DFT results

* low-density non-crystalline InGaZnO4 (mass density 4.75 g/cm³), O atom (bonded to 1 In, 1 Ga and 1 Zn; 2.66 Å from the defect) at an O vacancy holding one H (charge -1; as H on metal; the missing O was bonded to 2 In and 1 Ga; nearest metals Ga at 1.9 Å, In at 2.0 Å, In at 2.2 Å, Zn at 3.3 Å and Zn at 3.4 Å): LAK on r2SCAN geometries (remark: such values missed their lab check; a learned potential made the glass; the structure isn't a minimum in HSE06; metals trap two of the electrons, and in HSE06 such forms are almost never as stable as charge +1) ¹⁷O quadrupole coupling C_Q (eQV_zz/h) 4.95 MHz